DFT results

At the r²SCAN level, an O atom (bonded to 2 In and 2 Ga; 2.68 Å from the defect) at an O vacancy holding one H (charge +1; as H on metal; the missing O was bonded to 1 In, 2 Ga and 1 Zn; nearest metals Ga at 1.9 Å, In at 2.4 Å, Zn at 2.5 Å, Ga at 2.6 Å and Ga at 3.5 Å) in a-In–Ga–Zn–O with cation ratio In:Ga:Zn = 3:2:1 (remark: such values missed their lab check; a learned potential made the glass) shows a quadrupole coupling C_Q of ¹⁷O of 3.25 MHz and a field-gradient asymmetry η of 0.53.